Simulation summary

When BaCu2Zn9 in I41/amd is calculated with r²SCAN, the interband imaginary permittivity ε″ at 3 eV is 12 and the interband imaginary permittivity ε″ at 5 eV is 4.2. We ran r²SCAN on La2BC2 in C2/m and found that its interband imaginary permittivity ε″ at 3 eV is 4.5 and its interband imaginary permittivity ε″ at 5 eV is 8.8. We ran r²SCAN on DyPtAs in P63/mmc and found that its interband imaginary permittivity ε″ at 3 eV is 12 and its interband imaginary permittivity ε″ at 5 eV is 8.9. We ran r²SCAN on Ti4CuInC2 in P-6m2 and found that its interband imaginary permittivity ε″ at 3 eV is 16 and its interband imaginary permittivity ε″ at 5 eV is 10. We ran r²SCAN on NiCuAl in Pnma and found that its interband imaginary permittivity ε″ at 0.5 eV is 46, its interband imaginary permittivity ε″ at 0.75 eV is 35, its interband imaginary permittivity ε″ at 1 eV is 26, its interband imaginary permittivity ε″ at 1.25 eV is 28, its interband imaginary permittivity ε″ at 1.5 eV is 20 and its interband imaginary permittivity ε″ at 2 eV is 16. When PdAu6In in Amm2 is calculated with r²SCAN, the interband imaginary permittivity ε″ at 3 eV is 7.8 and the interband imaginary permittivity ε″ at 5 eV is 5.1. When La3Ni3Si7 in Amm2 is calculated with r²SCAN, the interband imaginary permittivity ε″ at 3 eV is 14 and the interband imaginary permittivity ε″ at 5 eV is 11. We ran r²SCAN on FeSi-type TcSi and found that its interband imaginary permittivity ε″ at 0.5 eV is 32, its interband imaginary permittivity ε″ at 0.75 eV is 48, its interband imaginary permittivity ε″ at 1 eV is 50, its interband imaginary permittivity ε″ at 1.25 eV is 16, its interband imaginary permittivity ε″ at 1.5 eV is 13 and its interband imaginary permittivity ε″ at 2 eV is 19. When ScFe6Ga6 in Immm is calculated with r²SCAN, the interband imaginary permittivity ε″ at 0.5 eV is 80, the interband imaginary permittivity ε″ at 0.75 eV is 43, the interband imaginary permittivity ε″ at 1 eV is 36, the interband imaginary permittivity ε″ at 1.25 eV is 29, the interband imaginary permittivity ε″ at 1.5 eV is 26 and the interband imaginary permittivity ε″ at 2 eV is 21. When SrMgIr2Ga2 in P-3m1 is calculated with r²SCAN, the interband imaginary permittivity ε″ at 3 eV is 8.6 and the interband imaginary permittivity ε″ at 5 eV is 5.6. When La2RhAgBi4 in P-4m2 is calculated with r²SCAN+rVV10, the interband imaginary permittivity ε″ at 0.5 eV is 100, the interband imaginary permittivity ε″ at 0.75 eV is 55, the interband imaginary permittivity ε″ at 1 eV is 24, the interband imaginary permittivity ε″ at 1.25 eV is 15, the interband imaginary permittivity ε″ at 1.5 eV is 12 and the interband imaginary permittivity ε″ at 2 eV is 14. We ran r²SCAN on LaFeSiN in P4/nmm and found that its interband imaginary permittivity ε″ at 0.5 eV is 23, its interband imaginary permittivity ε″ at 0.75 eV is 13, its interband imaginary permittivity ε″ at 1 eV is 9.4, its interband imaginary permittivity ε″ at 1.25 eV is 8.8, its interband imaginary permittivity ε″ at 1.5 eV is 9.6 and its interband imaginary permittivity ε″ at 2 eV is 10. When SmCoSi2 in Cmcm is calculated with r²SCAN, the interband imaginary permittivity ε″ at 0.5 eV is 42, the interband imaginary permittivity ε″ at 0.75 eV is 33, the interband imaginary permittivity ε″ at 1 eV is 22, the interband imaginary permittivity ε″ at 1.25 eV is 17, the interband imaginary permittivity ε″ at 1.5 eV is 14 and the interband imaginary permittivity ε″ at 2 eV is 11. When TaNb2Ru in F-43m is calculated with r²SCAN, the interband imaginary permittivity ε″ at 3 eV is 22 and the interband imaginary permittivity ε″ at 5 eV is 16. When ScZrPt2 in Cmcm is calculated with r²SCAN, the interband imaginary permittivity ε″ at 0.5 eV is 54, the interband imaginary permittivity ε″ at 0.75 eV is 41, the interband imaginary permittivity ε″ at 1 eV is 36, the interband imaginary permittivity ε″ at 1.25 eV is 32, the interband imaginary permittivity ε″ at 1.5 eV is 31 and the interband imaginary permittivity ε″ at 2 eV is 16. We ran r²SCAN on YMg7Ni5 in Imm2 and found that its interband imaginary permittivity ε″ at 3 eV is 13 and its interband imaginary permittivity ε″ at 5 eV is 4.6. When TiTaMnFe in P4mm is calculated with r²SCAN, the interband imaginary permittivity ε″ at 3 eV is 31 and the interband imaginary permittivity ε″ at 5 eV is 17. We ran r²SCAN on YFe2C2 in Fddd and found that its interband imaginary permittivity ε″ at 3 eV is 13 and its interband imaginary permittivity ε″ at 5 eV is 10. When Mg2ZrPd in Cmcm is calculated with r²SCAN, the interband imaginary permittivity ε″ at 0.5 eV is 66, the interband imaginary permittivity ε″ at 0.75 eV is 43, the interband imaginary permittivity ε″ at 1 eV is 41, the interband imaginary permittivity ε″ at 1.25 eV is 39, the interband imaginary permittivity ε″ at 1.5 eV is 33 and the interband imaginary permittivity ε″ at 2 eV is 18. We ran r²SCAN on Hf2AgN in Cmcm and found that its interband imaginary permittivity ε″ at 3 eV is 9.8 and its interband imaginary permittivity ε″ at 5 eV is 5.9. When NdAgPb in P63mc is calculated with r²SCAN, the interband imaginary permittivity ε″ at 0.5 eV is 4.0, the interband imaginary permittivity ε″ at 0.75 eV is 15, the interband imaginary permittivity ε″ at 1 eV is 23, the interband imaginary permittivity ε″ at 1.25 eV is 19, the interband imaginary permittivity ε″ at 1.5 eV is 21 and the interband imaginary permittivity ε″ at 2 eV is 27. We ran r²SCAN on ordered Hf0.2Ti0.8Ru in P4/mmm and found that its interband imaginary permittivity ε″ at 3 eV is 27 and its interband imaginary permittivity ε″ at 5 eV is 15. When Pd6CuZn2 in P42/mnm is calculated with r²SCAN, the interband imaginary permittivity ε″ at 3 eV is 11 and the interband imaginary permittivity ε″ at 5 eV is 5.7. We ran r²SCAN on La3Cu4Zn4 in Immm and found that its interband imaginary permittivity ε″ at 3 eV is 6.8 and its interband imaginary permittivity ε″ at 5 eV is 5.4. When Mg2SbN in P63/mmc is calculated with r²SCAN, the interband imaginary permittivity ε″ at 0.5 eV is 0.03, the interband imaginary permittivity ε″ at 0.75 eV is 0.39, the interband imaginary permittivity ε″ at 1 eV is 0.97, the interband imaginary permittivity ε″ at 1.25 eV is 1.0, the interband imaginary permittivity ε″ at 1.5 eV is 1.0 and the interband imaginary permittivity ε″ at 2 eV is 11. When PdAuIn4 in P4/mmm is calculated with r²SCAN, the interband imaginary permittivity ε″ at 3 eV is 7.3 and the interband imaginary permittivity ε″ at 5 eV is 3.7. When YHfRu2 in P4/mmm is calculated with r²SCAN, the interband imaginary permittivity ε″ at 0.5 eV is 24, the interband imaginary permittivity ε″ at 0.75 eV is 10, the interband imaginary permittivity ε″ at 1 eV is 7.9, the interband imaginary permittivity ε″ at 1.25 eV is 10, the interband imaginary permittivity ε″ at 1.5 eV is 22 and the interband imaginary permittivity ε″ at 2 eV is 18. When NbZn4 in Imma is calculated with r²SCAN, the interband imaginary permittivity ε″ at 0.5 eV is 30, the interband imaginary permittivity ε″ at 0.75 eV is 33, the interband imaginary permittivity ε″ at 1 eV is 33, the interband imaginary permittivity ε″ at 1.25 eV is 24, the interband imaginary permittivity ε″ at 1.5 eV is 22 and the interband imaginary permittivity ε″ at 2 eV is 19. We ran r²SCAN on Sc3Ni2Ru in P4/mmm and found that its interband imaginary permittivity ε″ at 0.5 eV is 68, its interband imaginary permittivity ε″ at 0.75 eV is 48, its interband imaginary permittivity ε″ at 1 eV is 33, its interband imaginary permittivity ε″ at 1.25 eV is 16, its interband imaginary permittivity ε″ at 1.5 eV is 14 and its interband imaginary permittivity ε″ at 2 eV is 9.8. When Mn4ZnAlC2 in P-6m2 is calculated with r²SCAN, the interband imaginary permittivity ε″ at 0.5 eV is 29, the interband imaginary permittivity ε″ at 0.75 eV is 83, the interband imaginary permittivity ε″ at 1 eV is 37, the interband imaginary permittivity ε″ at 1.25 eV is 29, the interband imaginary permittivity ε″ at 1.5 eV is 22 and the interband imaginary permittivity ε″ at 2 eV is 20. When Pd6BP in R-3 is calculated with r²SCAN, the interband imaginary permittivity ε″ at 0.5 eV is 78, the interband imaginary permittivity ε″ at 0.75 eV is 49, the interband imaginary permittivity ε″ at 1 eV is 33, the interband imaginary permittivity ε″ at 1.25 eV is 22, the interband imaginary permittivity ε″ at 1.5 eV is 22 and the interband imaginary permittivity ε″ at 2 eV is 16. When Ta4GaC2S in P-6m2 is calculated with r²SCAN, the interband imaginary permittivity ε″ at 3 eV is 13 and the interband imaginary permittivity ε″ at 5 eV is 10.